formula, symmetry, case, theory, electron affinity χ [eV]
Ba2SeTe(010) slab, Pmmn, 13.5 Å thick, r²SCAN, 2.3